Computed values

When an Al atom (in CH3AlCl; bonded to C and Cl, and to 2 O of the surface) of reacted AlMe2Cl (split into CH3AlCl (on Ga and O) and CH3 (on Ga)) on clean β-Ga2O3(010) surface (coverage 0.73 per nm²) is calculated with r2SCAN+rVV10 (remark: the surface is metastable, as it has a lower form; other products may be lower), the Al-C bond distance is 1.93 Å, the Al-Cl bond distance is 2.25 Å, the shortest adsorbate–surface Al–O distance is 1.76 Å, the maximum Al–O bond distance to the substrate is 1.82 Å and the height above the topmost non-hydrogen atom of the adsorbate-free surface is 1.3 Å.
We ran r2SCAN+rVV10 on an F atom (in F3Si; bonded to Si, and to Ti of the surface) of reacted SiF4 (split into F3Si (on O and Ti) and F (on Ti)) on clean (101)-oriented anatase-type TiO2 surface (coverage 0.86 per nm²) (remark: other products may be lower) and found that its F-Si bond distance is 1.60 Å, its F(adsorbate)-Ti(surface) bond distance is 2.46 Å and its height above the topmost non-hydrogen atom of the adsorbate-free surface is 1.2 Å.
We ran HSE06 on r2SCAN geometries on a Zn atom (bonded to 4 O; to 5 O without the defect; 2.43 Å from the defect) at an O vacancy with one H 3.9 Å away (charge +1; as H on metal; the missing O was bonded to 1 In and 3 Zn; the metals nearest to the vacant site are Zn at 2.0 Å, Zn at 2.1 Å, Zn at 2.4 Å, In at 2.5 Å and In at 3.0 Å) in amorphous multicomponent oxide with In, Ga and Zn cations in a mole ratio of 3:1:1 (remark: such values missed their lab check; a learned potential made the glass) and found that its ⁶⁷Zn quadrupole coupling C_Q (eQV_zz/h) is -20.7 MHz.
We ran r2SCAN ΔSCF on r2SCAN+rVV10 geometries on a Mo atom (in C6H18MoN3; bonded to 3 N, and to O of the surface) of the adsorbed product of the step O-H* + Mo(NMe2)4 → O-Mo(NMe2)3* + HNMe2 on α-cristobalite SiO2(101) with 4.9 single silanols per nm² (coverage 0.61 per nm²) (remark: not checked against measurements; the product may have lower forms; less sure for a transition metal in a compound) and found that its core-level Mo 3d5/2 binding-energy shift (relative to Mo bonded to 4 N in gaseous Mo(NMe2)4) is 1.09 eV, its initial-state part of the Mo 3d5/2 shift (relative to Mo bonded to 4 N in gaseous Mo(NMe2)4) is 1.58 eV and its final-state (screening) part of the Mo 3d5/2 shift (relative to Mo bonded to 4 N in gaseous Mo(NMe2)4) is -0.49 eV.
We ran r2SCAN+rVV10//rev-vdW-DF2 on CH2OH adsorbed on Mo(110) precovered with 7.1 CO per nm² (1.12 nm² cell) (remark: the same calculation in rev-vdW-DF2 missed its lab check on clean surfaces) and found that its E_form (ref. CH4(g), H2O(g), H2(g)) is 0.51 eV and its ΔE_ads relative to the clean surface (positive = weaker adsorption) is 0.04 eV.
We ran r2SCAN+rVV10 on the band of the bend of SiH bonded to three Si (2 modes per cell) at the reacting site after the step SiH2Cl2(g) → SiH2Cl* + Cl* (at two neighbouring top atoms (bare Si and bare Si)) on H-terminated Si(111) (apart from the reaction site) (1.2 nm² cell) (remark: the product may have lower forms) and found that its harmonic wavenumber of the lowest mode in the band is 621 cm⁻¹ and its ν̃_harm of the band's highest-wavenumber component is 631 cm⁻¹.
When the band of the Si-N stretch of NH bonded to Ru and Si (one mode per cell) at the reacting site after the step N-H* + RuCp2 → N-Ru(C5H5)* + CpH on (0001) face of beta-Si3N4 carrying 6.0 NH2 sites and 6.0 NH sites per nm² (1.5 nm² cell) is calculated with HSE06-D3(BJ) (remark: not checked against measurements; the product may have lower forms), the infrared band strength per cell for out-of-plane polarisation is 47 km/mol.
We ran HISS on the NH-decorated oxygen vacancy close to the a-SiO2/a-InGaZnO4 interface in model 2 (2.3 Å into the amorphous InGaZnO4 from interface 1) (remark: one site in one model; the defect moves or rebonds away from this site; an unsure charge correction; a lower structure may be missing; the passivant doesn't stay bonded at the defect; includes a wider rearrangement of the stack; not checked against measurements) and found that its binding energy EB relative to the NH radical in vacuum (electron chemical potential at the VBM of amorphous InGaZnO4, positive means bound) is 8.90 eV and its binding energy with respect to the gas-phase NH radical (positive when bound) for a Fermi level in the middle of the amorphous InGaZnO4 band gap is 2.28 eV.